{"formula": "powellite (CaMoO4)", "case": "Ni incorporated on the Mo sublattice, substitution level 1/4", "xc": "TM", "remark": "doubtful: it includes the strain energy of another functional's geometry", "energy of substitution [eV]": 9.83}